{"compound": "AuCu3-type YIn3", "system": "partner: Al(111)", "method": "r2SCAN+rVV10", "DFT (r2SCAN+rVV10) work of adhesion to the aluminum (111) surface [J/m2]": 1.59, "wetting ratio with the aluminum (111) surface calculated using r2SCAN with the rVV10 van der Waals correction": 0.72, "excess energy per unit area of the interface with aluminum (111) at the r²SCAN+rVV10 level [J/m2]": 0.43}
{"compound": "junction between Si1−xGex (x = 0.75) and Si1−xGex (x = 0.21875), strained to Si (001)", "method": "HSE06+SOC", "band offset CBM(second layer) − CBM(first layer) [eV]": -0.208, "band offset VBM(first layer) − VBM(second layer) [eV]": 0.556, "calculated band gap of the first layer [eV]": 0.608, "calculated band gap of the second layer [eV]": 0.956}
{"compound": "cubic ZnS (110)/cubic GeTe (110) heterojunction", "method": "r2SCAN+rVV10 with HSE06 band edges", "band offset VBM(film) − VBM(substrate) [eV]": -1.81, "band offset CBM(film) − CBM(substrate) [eV]": 1.31}
{"compound": "TaB", "space_group": "Fm-3m", "system": "(100) surface", "method": "DFT-r2SCAN", "surface energy per unit area [J/m2]": 2.27}
{"compound": "P63/mmc BN(0001) on R-3m RbNdS2(0001)", "method": "r2SCAN+rVV10", "work of separation [J/m2]": 0.182, "closest atomic contact across the interface [Å]": 3.48, "interface dipole barrier [eV]": 0.194}
{"compound": "β′-NbRu (101) on top of hexagonal AlN (11-20)", "method": "r2SCAN+rVV10", "closest atomic contact across the interface [Å]": 2.02, "interface dipole barrier [eV]": 0.548}
{"compound": "fluorite ThO2 (110) on top of tetragonal BaTiO3 (110)", "method": "r2SCAN+rVV10", "work of separation [J/m2]": 1.45, "closest atomic contact across the interface [Å]": 2.33, "interface dipole barrier [eV]": -1.12}
{"compound": "P-3m1 MgI2(01-11) on P-4m2 AlInP2(100) [zincblende (110)]", "method": "r2SCAN+rVV10", "work of separation [J/m2]": 0.484, "closest atomic contact across the interface [Å]": 2.56, "interface dipole barrier [eV]": -0.263}
{"compound": "junction between InxGa1−xAs (x = 0.375) and In0.8125Ga0.1875As0.0625P0.9375, strained to In0.375Ga0.625As (001)", "method": "HSE06+SOC", "band offset CBM(second layer) − CBM(first layer) [eV]": 0.296, "band offset VBM(first layer) − VBM(second layer) [eV]": 0.413, "calculated band gap of the first layer [eV]": 0.743, "calculated band gap of the second layer [eV]": 1.45}
{"compound": "tetragonal CaMoO4 (001)/triclinic HfZrO4 (001) [baddeleyite (001)] heterojunction", "method": "r2SCAN+rVV10 with HSE06 band edges", "band offset VBM(film) − VBM(substrate) [eV]": -0.583, "band offset CBM(film) − CBM(substrate) [eV]": -1.13}
{"compound": "fcc Au (111) on top of cubic Ge (111), coincidence cell 3", "method": "r2SCAN+rVV10", "closest atomic contact across the interface [Å]": 2.44, "interface dipole barrier [eV]": 0.198}
{"compound": "In2AsP (110)/V3Si interface", "method": "r2SCAN with HSE06 band edges", "remark": "this method failed a lab check: a barrier's change between two contacts on one III–V crystal; this method failed a lab check: a barrier's change between two nitrides or other such compounds on Si or Ge", "electron injection barrier [eV]": -0.00985, "hole injection barrier [eV]": 0.761}
{"compound": "P42/mnm SnO2(101) on P41212 TeO2(101), fit 2", "method": "r2SCAN+rVV10 with HSE06 band edges", "band offset VBM(film) − VBM(substrate) [eV]": -0.743, "band offset CBM(film) − CBM(substrate) [eV]": -2.02}
{"compound": "SrGa6Al6O19", "space_group": "P63/mmc", "method": "DFT-HSE06", "calculated Eg (direct) [eV]": 4.96, "calculated band-gap energy (incl. SOC) [eV]": 4.96}
{"compound": "AlGaAs2 (110)/Ru interface", "method": "DFT-r2SCAN", "interface energy [J/m2]": 1.34}
{"compound": "cubic RbCl (110)/cubic La2O3 (110) heterojunction", "method": "r2SCAN+rVV10 with HSE06 band edges", "band offset VBM(film) − VBM(substrate) [eV]": -1.57, "band offset CBM(film) − CBM(substrate) [eV]": -0.189}
{"compound": "Y4HfC9", "space_group": "I4/mmm", "method": "DFT-r2SCAN", "lattice-mismatch strain for the best symmetry-conserving match to a diamond(001) substrate [%]": 0.8, "minimum matching area A_min on diamond(001) for a misfit tolerance of 2% [Å²]": 13, "misfit strain for the best simple symmetry-preserving match to diamond(001) [%]": 0.8, "misfit strain for the best simple match to diamond(001) [%]": 0.8}
{"compound": "cubic RbF (100)/rhombohedral RbPrSe2 (10-11) heterojunction", "method": "r2SCAN+rVV10 with HSE06 band edges", "remark": "4f levels left out", "band offset VBM(film) − VBM(substrate) [eV]": -2.96, "band offset CBM(film) − CBM(substrate) [eV]": 2.27}
{"compound": "PbGa4O8", "space_group": "C2/m", "method": "DFT-HSE06", "calculated Eg (direct) [eV]": 3.18, "calculated band-gap energy (incl. SOC) [eV]": 3.06}
{"compound": "Ba3O2Te", "space_group": "I4/mmm", "method": "DFT-r2SCAN", "ΔHf [eV atom⁻¹]": -2.55}
{"compound": "SrLa5Al5MoO18", "space_group": "P4mm", "method": "DFT-r2SCAN", "remark": "the crystal is unstable", "−ΔE_rxn with solid Ni [eV per Ni atom]": 0.56}
{"compound": "α-Pt2Si (112) on top of rhombohedral KNdS2 (10-14)", "method": "r2SCAN+rVV10", "remark": "this method failed a lab check: work of separation", "work of separation [J/m2]": 0.953}
{"compound": "Nb2BS MAX phase", "method": "DFT-r2SCAN", "calculated band-gap energy [eV]": 0.00}
{"compound": "junction between InxAl1−xAs (x = 0.625) and GaAs1−xSbx (x = 0.75), strained to InP (001)", "method": "HSE06+SOC", "band offset CBM(second layer) − CBM(first layer) [eV]": 0.274, "band offset VBM(first layer) − VBM(second layer) [eV]": -0.789, "calculated band gap of the first layer [eV]": 1.15, "calculated band gap of the second layer [eV]": 0.634}
{"compound": "hexagonal Ti (0001) contact to cubic LiCl (100)", "method": "r2SCAN+rVV10 with HSE06 band edges", "remark": "this method failed a lab check: a barrier's change between two metals on one substrate", "electron injection barrier [eV]": 2.13, "hole injection barrier [eV]": 5.76}
{"compound": "fcc Cu (100) on top of ferroelectric orthorhombic HfO2 (100)", "method": "r2SCAN+rVV10", "closest atomic contact across the interface [Å]": 2.02, "interface dipole barrier [eV]": 0.180}
{"compound": "orthorhombic strontium metaplumbate(001) slab", "method": "G0W0@r2SCAN, with the vacuum from r2SCAN", "G0W0 ionization potential [eV]": 6.84, "G0W0 electron affinity [eV]": 5.26}
{"compound": "Fm-3m K2Te(111) on P-3m1 Ba5Ta4O15(0001)", "method": "r2SCAN+rVV10 with HSE06 band edges", "band offset VBM(film) − VBM(substrate) [eV]": 2.69, "band offset CBM(film) − CBM(substrate) [eV]": 1.13}
{"compound": "Fm-3m CaF2(110) on I4/mmm OsAl2(101)", "method": "r2SCAN+rVV10 with HSE06 band edges", "band offset VBM(film) − VBM(substrate) [eV]": -6.67, "band offset CBM(film) − CBM(substrate) [eV]": 1.78}
{"compound": "junction between Ge and Si1−xGex (x = 0.6875), strained to Ge (110)", "method": "HSE06+SOC", "band offset CBM(second layer) − CBM(first layer) [eV]": -0.0305, "band offset VBM(first layer) − VBM(second layer) [eV]": 0.207, "calculated band gap of the first layer [eV]": 0.716, "calculated band gap of the second layer [eV]": 0.893}
{"compound": "rock-salt KF (100)/aragonite-type LaBO3 (101) heterojunction", "method": "r2SCAN+rVV10 with HSE06 band edges", "band offset VBM(film) − VBM(substrate) [eV]": -1.94, "band offset CBM(film) − CBM(substrate) [eV]": -0.278}
{"compound": "P4/nmm LaOF(001) on P4/nmm SrTiN2(001)", "method": "r2SCAN+rVV10", "work of separation [J/m2]": 1.42, "closest atomic contact across the interface [Å]": 2.30, "interface dipole barrier [eV]": 1.82}